First-principles data

Co(CH₃NC(CH₃)NCH₂)(Me-amd)_ad → Co(Me-amd)_ad + CH₃NC(CH₃)NCH₂_ad on a CoSi(100) slab with a mixed Co/Si top layer, Me-amd: N,N'-dimethylacetamidinate
functional: harmonic transition-state theory on rev-vdW-DF2
remark: this method missed its lab check on barriers; no saddle, and the path may rise further
log10 k_fwd (s⁻¹) at 200 °C: 7.9
log10 k_fwd (s⁻¹) at 300 °C: 8.7
log10 k_fwd (s⁻¹) at 400 °C: 9.3
lg(k_rev/s⁻¹) at 300 °C, site-normalised, unit coverages: 8.6

Mo(NH)Br₃* → MoBr₃* + NH* on the Mo/N-terminated β-Mo₂N(001) surface
functional: harmonic transition-state theory on RPBE//rev-vdW-DF2
remark: the program warned about an electronic state; a reactant or product has no intact minimum
log10 k_fwd (s⁻¹) at 200 °C: -0.8
log10 k_fwd (s⁻¹) at 300 °C: 1.7
log10 k_fwd (s⁻¹) at 400 °C: 3.4